Calculations on Ti₂MoCo₆Ni₃ (space group R3m) with SevenNet-l3i5 (machine-learned potential) yield a volume of 12 Å^3/atom. Calculations on ZrNi₂Sb₂ (space group I4/mmm) with LAK yield a volume of 19 Å^3/atom. Calculations on La4FeCuCo2Ge8 (space group Cm) (-1.5% biaxial strain in the (001) plane) with DFT-HSE06 yield a volume of 19 Å^3/atom. With DFT-r2SCAN, we obtain for Pb3Ge5 (space group R3m) a volume of 28 Å^3/atom.